First-principles data

C₁₈H₁₆S₂ in P2₁/c, under 3 GPa pressure
functional: HSEsol
electron effective mass: 2.18 electron masses

Ag₈InSn₂ in C2/m
functional: HSE03
calculated band gap: 0.00 eV

β1-K₂ThF₆
functional: mBEEF
remark: doubtful: it includes the strain energy of another functional's geometry
formation energy: -3.85 eV per atom

Hf4RuRh in P4/mmm
functional: HSE06
remark: doubtful: it includes the strain energy of another functional's geometry
formation energy: -0.67 eV per atom

Ti₂Cr₂N₃ in I4/mmm, +4.5% [110]/[001] shear strain
functional: r²SCAN
density of states within about 0.2 eV of the Fermi level: 0.590 states/eV per atom
energy relative to the unstrained cell: 8.277 meV/atom
shear stress: 6.063 GPa

Pt₂PdCo₃ in P3m1
functional: EAM (force field)
shear modulus (Hill average): 66.14 GPa
Young's modulus (Hill average): 179.6 GPa
elastic constant C11: 320.2 GPa
elastic constant C12: 171.3 GPa
elastic constant C13: 149.2 GPa
elastic constant C33: 319.6 GPa

CrFe₃Se₄ in P-43m
functional: OFR2
remark: doubtful
calculated band gap: 0.00 eV

CsKOsO₄ in I-4
functional: MACE-MPA-0 (machine-learned potential)
shear modulus (Hill average): 3.32 GPa
Young's modulus (Hill average): 9.38 GPa
elastic constant C11: 33.70 GPa
elastic constant C12: 15.08 GPa
elastic constant C13: 12.41 GPa
elastic constant C33: 22.29 GPa

C₂₂H₁₄N₂ in P2₁/c, under 4 GPa pressure
functional: non-SCC DFTB+LJ (tight binding)
remark: doubtful
hole mass (harmonic mean over directions): 8.589 m_e

BeHgZn2Se4 in R3m, +3% uniaxial strain along [0001]
functional: r²SCAN
calculated smallest direct gap: 0.596 eV

C₂H₃As in Cmc2₁
functional: rVV10
electron effective mass: 1.25 electron masses

LiSbO₂ in P4/nmm
functional: GGA-PBEsol
density: 5.126 g/cm³
mean distance to the nearest neighbour: 2.025 Å
lattice constant a: 3.328 Å
lattice constant c: 9.399 Å
mean distance from the Sb site to its first shell of neighbours: 1.932 Å